Calculated properties

formula & system & method & remark & molecular E$_{ads}$, negative for exothermic adsorption [eV] \\
\hline
amorphous MoO3 with 4.1 OH per nm² (a model of molybdenum's native oxide) & MoO2Cl2 adsorbed on a full inhibitor layer of bis(dimethylamino)dimethylsilane (bound by SiMe2(NMe2)2 + H* → SiC4H12N* + C2H7N; 2.0 per nm²), less one molecule per cell,, 1.46 nm² cell & r2SCAN+rVV10 & not checked against measurements; one patch of a glass that a learned potential made & -0.76 \\
hydroxylated monoclinic ZrO2(-111), with 4.5 bridging OH per nm², carrying the product of O-H* + RuCpEt(CO)2 → O-RuEt(CO)2* + CpH & H2 adsorbed, 1.33 nm² cell & ωB97M-V//r2SCAN+rVV10 & not checked against measurements; the reference surface relaxed to a lower form & -0.10 \\
methylated amorphous SiO2 (a model of SiOCH), with 2.8 Si-CH3 and 1.4 OH per nm² & dimethylamine adsorbed on a full inhibitor layer of (dimethylamino)trimethylsilane (bound by SiMe3(NMe2) + H* → SiC3H9* + C2H7N; 0.7 per nm²), 1.45 nm² cell & optB88-vdW//r2SCAN+rVV10 & r2SCAN+rVV10 missed its lab check on layers' densities and losses; one patch of a glass that a learned potential made; the slab may have a lower form & -0.46 \\
bare Mo(110) surface & MoCl5 adsorbed on a full inhibitor layer of butyltrihydroxysilane (bound by Si(nBu)(OH)3 → SiC4H11O3* + ½ H2; 5.2 per nm²), 1.54 nm² cell & optB88-vdW//r2SCAN+rVV10 & not checked against measurements; the adsorbed precursor is ionized, so this holds only at about one per cell; the reference layer relaxed to a lower form & -1.65 \\